Computed values

Compound & Space group & Functional & Electronic density of states at the Fermi level N(E$_F$) [per eV per atom] \\
\hline
BaSrIn$_2$Sn$_2$ & P6$_3$/mmc, no. 194 & r2SCAN & 0.11 \\
Na2TlIn6 & R-3m & r2SCAN & 0.38 \\
Ca$_6$In$_3$Al & P2$_1$/m, no. 11 & r2SCAN & 0.36 \\
YCu5Au7 & Imm2 & r2SCAN & 0.30 \\
Cs$_3$Rh$_2$O$_6$ & R$\bar{3}$, no. 148 & r2SCAN & 0.11 \\
ScPt$_2$Si$_3$ & C2/m, no. 12 & r2SCAN & 0.23 \\
Y$_2$Co$_{17}$C & C2/m, no. 12 & r2SCAN & 0.78 \\
Pt$_2$CdZn & P4/mmm, no. 123 & r2SCAN & 0.23 \\